First-principles data

SiO2(101) surface in the α-cristobalite phase with a silanol number of 4.9 OH/nm² (single silanols), etch step (*O)SiF3 + COF2(g) → *OCOF + SiF4(g) (COF2 breaking the last Si-O back bond; once the site has reacted with 2 HF), in-plane cell area of 1.63 nm² / r2SCAN+rVV10 (remark: not checked against measurements) / binding energy of the reactant to the surface (negative if bound): -0.40 eV / ΔE (separated reactants → separated products): -0.31 eV / energy of the separated products relative to the separated reactants for the best site found: -0.40 eV / energy of the adsorbed products relative to the separated reactants: -0.58 eV / energy required to desorb the volatile reaction product: 0.26 eV
(110) surface of silicon with every outermost atom terminated by a single hydrogen atom, etch step (*Si)(*SiH)SiF2 + H2O(g) → (*SiH)SiF2(OH) + *SiH (H2O breaking the Si-Si back bond; once the site has reacted with 1 HF), in-plane cell area of 1.25 nm² / r2SCAN+rVV10 (remark: not checked against measurements) / binding energy of the reactant to the surface (negative if bound): -0.25 eV / reaction energy ΔE_r (product relative to isolated reactants): -1.59 eV